Computed values

ωB97M-V/SMD//B3LYP-D4 with 12 explicit outer waters run on [Ge(C3H2O4)(OH)4]²⁻(aq), trigonal bipyramidal, singlet, ligand bound by 1 carboxyl O; ligand, in any protonation state: malonate (remark: a species often fell apart among outer waters) finished: total intrinsic atomic orbital charge on the outer waters = -0.49 e
ωB97M-V/SMD//B3LYP-D4 with 12 explicit outer waters run on aqueous species Co(H2NSO3)(H2O)5⁺, octahedral, quartet, ligand bound by 1 amide N; ligand, in any protonation state: sulfamate finished: total intrinsic atomic orbital charge on the outer waters = 0.41 e
ωB97M-V/SMD//B3LYP-D4 with 12 explicit outer waters run on aqueous [Ta(C6H5O7)(OH)3]⁻, octahedral, singlet, ligand bound by 1 alcohol O and 2 carboxyl O, protonated at carboxyl O; ligand, in any protonation state: citrate finished: total intrinsic atomic orbital charge on the outer waters = -0.11 e
ωB97M-V/SMD//B3LYP-D4 with 12 explicit outer waters run on [Ce(SO4)2(OH)(H2O)5]²⁻(aq), dodecahedral, doublet, ligand bound by 2 sulfuryl O; ligand, in any protonation state: sulfate finished: total intrinsic atomic orbital charge on the outer waters = -0.48 e
ωB97M-V/SMD//B3LYP-D4 with 12 explicit outer waters run on aqueous [NbO(HPO4)(OH)2(H2O)]⁻, octahedral, singlet, ligand bound by 2 phosphoryl O, protonated at phosphoryl O; ligand, in any protonation state: phosphate finished: total intrinsic atomic orbital charge on the outer waters = 0.03 e
ωB97M-V/SMD//B3LYP-D4 with 12 explicit outer waters run on aqueous species Ga(C2H3O2)(OH)(H2O)4⁺, octahedral, singlet, ligand bound by 1 carboxyl O; ligand, in any protonation state: acetate finished: total intrinsic atomic orbital charge on the outer waters = 0.38 e
ωB97M-V/SMD//B3LYP-D4 with 12 explicit outer waters run on [RuF2(H2O)4] dissolved in water, octahedral, singlet finished: total intrinsic atomic orbital charge on the outer waters = 0.04 e
ωB97M-V/SMD//B3LYP-D4 with 12 explicit outer waters run on aqueous [Mn(NH3)2(H2O)4]²⁺, octahedral, sextet finished: total intrinsic atomic orbital charge on the outer waters = 0.43 e
ωB97M-V/SMD//B3LYP-D4 with 12 explicit outer waters run on [Fe(NH3)4(H2O)2]3+ cation in aqueous media, octahedral, sextet finished: total intrinsic atomic orbital charge on the outer waters = 0.58 e
ωB97M-V/SMD//B3LYP-D4 with 12 explicit outer waters run on aqueous-phase [Co(C5H7O2)(H2O)4]2+, octahedral, quintet, ligand bound by 2 carbonyl O; ligand, in any protonation state: acetylacetonate (remark: a ligand is largely a radical, so the oxidation state is only formal) finished: total intrinsic atomic orbital charge on the outer waters = 0.43 e
ωB97M-V/SMD//B3LYP-D4 with 12 explicit outer waters run on aqueous species NiF2(H2O)4⁺, octahedral, doublet finished: total intrinsic atomic orbital charge on the outer waters = 0.53 e
ωB97M-V/SMD//B3LYP-D4 with 12 explicit outer waters run on aqueous [In(CH4N2S)(H2O)5]³⁺, octahedral, singlet, ligand bound by 1 S; ligand, in any protonation state: thiourea finished: total intrinsic atomic orbital charge on the outer waters = 0.86 e
ωB97M-V/SMD//B3LYP-D4 with 12 explicit outer waters run on aqueous-phase [Hf(C2O4)(H2O)6]2+, square antiprismatic, singlet, ligand bound by 2 carboxyl O; ligand, in any protonation state: oxalate finished: total intrinsic atomic orbital charge on the outer waters = 0.76 e
ωB97M-V/SMD//B3LYP-D4 with 12 explicit outer waters run on [Si(C2O4)2(H2O)2] dissolved in water, octahedral, singlet, ligand bound by 4 carboxyl O; ligand, in any protonation state: oxalate finished: total intrinsic atomic orbital charge on the outer waters = 0.44 e
ωB97M-V/SMD//B3LYP-D4 with 12 explicit outer waters run on [Zn(SO4)2(H2O)4]²⁻(aq), octahedral, singlet, ligand bound by 2 sulfuryl O; ligand, in any protonation state: sulfate finished: total intrinsic atomic orbital charge on the outer waters = -0.31 e
ωB97M-V/SMD//B3LYP-D4 with 12 explicit outer waters run on [InF4(H2O)2]⁻ in aqueous solution, octahedral, singlet finished: total intrinsic atomic orbital charge on the outer waters = -0.06 e